First-principles data

When FeIn3Ni12 (P4/mmm) is calculated with DFT-r2SCAN, the heat of formation is -0.06 eV/atom.
We ran DFT-HSE06 on F6KNbRb (P-31c) and found that its calculated lowest direct bandgap is 2.47 eV.